DFT results

low-density amorphous InGaZnO₄ (5.53 g/cm³), O atom (bonded to 2 In and 1 Ga; 3.09 Å from the defect) at interstitial H (charge +1; as a hydroxyl; nearest metals Ga at 2.3 Å, In at 2.8 Å, In at 2.9 Å, In at 3.2 Å and In at 3.3 Å); r2SCAN meta-GGA (remark: such values missed their lab check; a learned potential made the glass; the sign means little, as η is near 1); quadrupole coupling C_Q of ¹⁷O 4.59 MHz; field-gradient asymmetry η 0.91